compound	space group	system	method	remark	result
LTT La2CoO4	-	temperature: 300	r2SCAN+U	without scattering by spins	phonon thermal conductivity κph in the direction where it is highest, from the Boltzmann equation with r2SCAN+U at 300 K 2.52 W/m-K; directionally averaged isotopically pure lattice thermal conductivity κ_lat at 300 K from the Boltzmann transport equation with r²SCAN+U 2.52 W/m-K; a-axis lattice thermal conductivity κ_lat at 300 K (r2SCAN+U, phonon BTE) 2.51 W/m-K; lattice thermal conductivity along the b axis at 300 K (BTE, r2SCAN+U) 2.51 W/m-K; c-axis lattice thermal conductivity at 300 K from the Boltzmann transport equation with r2SCAN+U 2.52 W/m-K
MgCoO2	#123	temperature: 300	r2SCAN+U	without scattering by spins	phonon thermal conductivity κph in the direction where it is highest, from the Boltzmann equation with r2SCAN+U at 300 K 32.30 W/m-K; directionally averaged isotopically pure lattice thermal conductivity κ_lat at 300 K from the Boltzmann transport equation with r²SCAN+U 29.24 W/m-K; a-axis lattice thermal conductivity κ_lat at 300 K (r2SCAN+U, phonon BTE) 32.21 W/m-K; lattice thermal conductivity along the b axis at 300 K (BTE, r2SCAN+U) 27.43 W/m-K; c-axis lattice thermal conductivity at 300 K from the Boltzmann transport equation with r2SCAN+U 25.27 W/m-K
MgNi4O8	#166	temperature: 300	r2SCAN+U	without scattering by spins	phonon thermal conductivity κph in the direction where it is highest, from the Boltzmann equation with r2SCAN+U at 300 K 39.45 W/m-K; directionally averaged isotopically pure lattice thermal conductivity κ_lat at 300 K from the Boltzmann transport equation with r²SCAN+U 32.55 W/m-K; a-axis lattice thermal conductivity κ_lat at 300 K (r2SCAN+U, phonon BTE) 39.45 W/m-K; lattice thermal conductivity along the b axis at 300 K (BTE, r2SCAN+U) 39.45 W/m-K; c-axis lattice thermal conductivity at 300 K from the Boltzmann transport equation with r2SCAN+U 15.08 W/m-K
Cu2MgSiO5	#12	temperature: 300	r2SCAN+U	without scattering by spins	phonon thermal conductivity κph in the direction where it is highest, from the Boltzmann equation with r2SCAN+U at 300 K 10.28 W/m-K; directionally averaged isotopically pure lattice thermal conductivity κ_lat at 300 K from the Boltzmann transport equation with r²SCAN+U 6.56 W/m-K; a-axis lattice thermal conductivity κ_lat at 300 K (r2SCAN+U, phonon BTE) 6.69 W/m-K; lattice thermal conductivity along the b axis at 300 K (BTE, r2SCAN+U) 5.25 W/m-K; c-axis lattice thermal conductivity at 300 K from the Boltzmann transport equation with r2SCAN+U 10.00 W/m-K
MgNi2F6	P42/mnm	temperature: 300, grain: 20	r2SCAN+U	without scattering by spins	phonon thermal conductivity κph in the direction where it is highest, from the Boltzmann equation with r2SCAN+U at 300 K 17.60 W/m-K; directionally averaged isotopically pure lattice thermal conductivity κ_lat at 300 K from the Boltzmann transport equation with r²SCAN+U 14.49 W/m-K; a-axis lattice thermal conductivity κ_lat at 300 K (r2SCAN+U, phonon BTE) 12.61 W/m-K; lattice thermal conductivity along the b axis at 300 K (BTE, r2SCAN+U) 12.61 W/m-K; c-axis lattice thermal conductivity at 300 K from the Boltzmann transport equation with r2SCAN+U 17.60 W/m-K
Mg2VO3	I4/mmm	temperature: 300	r2SCAN+U	without scattering by spins	phonon thermal conductivity κph in the direction where it is highest, from the Boltzmann equation with r2SCAN+U at 300 K 40.36 W/m-K; directionally averaged isotopically pure lattice thermal conductivity κ_lat at 300 K from the Boltzmann transport equation with r²SCAN+U 36.12 W/m-K; a-axis lattice thermal conductivity κ_lat at 300 K (r2SCAN+U, phonon BTE) 40.36 W/m-K; lattice thermal conductivity along the b axis at 300 K (BTE, r2SCAN+U) 40.36 W/m-K; c-axis lattice thermal conductivity at 300 K from the Boltzmann transport equation with r2SCAN+U 23.08 W/m-K
GaVO4	Cmcm	temperature: 300	r2SCAN+U	-	phonon thermal conductivity κph in the direction where it is highest, from the Boltzmann equation with r2SCAN+U at 300 K 15.19 W/m-K; directionally averaged isotopically pure lattice thermal conductivity κ_lat at 300 K from the Boltzmann transport equation with r²SCAN+U 12.75 W/m-K; four-phonon contribution to the total scattering rate of heat-carrying phonons at 300 K (BTE, r2SCAN+U) 3.6 %; Λ50 (r2SCAN+U phonon BTE, 300 K) 54.7 nm; a-axis lattice thermal conductivity κ_lat at 300 K (r2SCAN+U, phonon BTE) 15.19 W/m-K; lattice thermal conductivity along the b axis at 300 K (BTE, r2SCAN+U) 11.80 W/m-K
Cu11Mn13O32	#146	temperature: 300, grain: 50	r2SCAN+U	without scattering by spins	phonon thermal conductivity κph in the direction where it is highest, from the Boltzmann equation with r2SCAN+U at 300 K 2.65 W/m-K; directionally averaged isotopically pure lattice thermal conductivity κ_lat at 300 K from the Boltzmann transport equation with r²SCAN+U 2.63 W/m-K; a-axis lattice thermal conductivity κ_lat at 300 K (r2SCAN+U, phonon BTE) 2.61 W/m-K; lattice thermal conductivity along the b axis at 300 K (BTE, r2SCAN+U) 2.61 W/m-K; c-axis lattice thermal conductivity at 300 K from the Boltzmann transport equation with r2SCAN+U 2.65 W/m-K